DFT results

| Crystal | Space group | Case | Theory | Remark | Result |
|---|---|---|---|---|---|
| Hf2Zr2NbS10 | P-3m1 | neutral S-on-Hf antisite, 45-atom cell, from the pure elements | optB88-vdW | doubtful: it includes the strain energy of another functional's geometry | formation energy 6.72 eV |
| FeIr4Co3 intermetallic | No. 12 | point defect Ru_Ir, site fraction 1/16 | r²SCAN+rVV10 | doubtful: it includes the strain energy of another functional's geometry | substitution energy 0.41 eV |
| Ir4In3Sn3 intermetallic | No. 10 | - | r²SCAN+rVV10 | - | volume 19.2 Å³ per atom |
| NbWMo2 intermetallic | No. 216 | (1 1 0) slab, thickness t = 6.7 Å | MS-PBEl | - | density of states within about 0.2 eV of the Fermi level 1.068 states/eV per atom |
| WCo4NiSi9 (tungsten cobalt nickel silicide) | No. 160 | point defect Va_Si[0] (site 2 of 9), 45 atoms/cell | r2SCAN | - | density of states within about 0.4 eV of the Fermi level 0.331 states/eV per atom |
| MnCo2In intermetallic | No. 225 | - | r2SCAN | - | magnetic moment 1.48 μB per atom |
| K3MnH5 (potassium manganese hydride) | No. 140 | point defect Va_H[0] (1-fold site), 36 atoms/cell | PBEsol | not the ground state | net spin moment of the cell 19 μB; largest spin moment on one atom 3.422 μB |
| zirconium molybdate | No. 164 | point defect Zn_Mo, 16.7% Zn-doped | LDA | - | net spin moment of the cell 4 μB; largest spin moment on one atom 1.696 μB |